Compound & Space group & System & Method & Remark & Result \\
\hline
W3ReS8 & P-6m2 & at 1.5 GPa & GFN1-xTB (tight binding) & doubtful: it relaxed to a cell whose proportions differ from the given one's by over 8% & volume per atom 17 Å³/atom \\
Mo2CeCSi2 & P4/mmm & - & PBE & doubtful & electronic DOS in a window of about ±0.2 eV centered on the Fermi energy 0.806 states/eV per atom \\
BaSi & Cmcm & at 1 GPa & r2SCAN & - & electronic DOS in a window of about ±0.2 eV centered on the Fermi energy 0.241 states/eV per atom \\
lead hafnium tin oxide (Pb3Hf2SnO9) & P4/mmm & - & PBE & - & E_f -2.2 eV atom⁻¹ \\